Computed values

According to r²SCAN, the TiTaW4 (1 0 0) surface in Cmmm, #65 (4.5 Å film) has a DOS near EF (about ±0.2 eV) of 1.504 states/eV per atom.
According to r2SCAN+SOC, the (10-10) surface of Ca3PdAl3Ge2 in P-62m (6.0 Å film) (remark: doubtful) has a DOS near EF (about ±0.2 eV) of 0.926 states/eV per atom.
According to PET-MAD-S 1.6 (machine-learned potential), Cs2ZnSnTe4 in I-42m, #121 has an elastic modulus C44 of 9.08 GPa, an isotropic Poisson ratio (VRH) of 0.262, a longitudinal sound speed in the polycrystalline material of 2.489 km/s, a polycrystalline transverse sound velocity of 1.413 km/s and a Debye temperature from elastic constants of 138.3 K.
At the r²SCAN level, substitutional Pb on the As site in SrAs in P-6m2, #187 (4.17% Pb) shows a lattice parameter along the a axis of 4.873 Å, a cell length c of 6.119 Å, a mean dopant–nearest-neighbour distance of 2.943 Å and an atomic volume change ΔΩ/Ω0 of 1.140 %.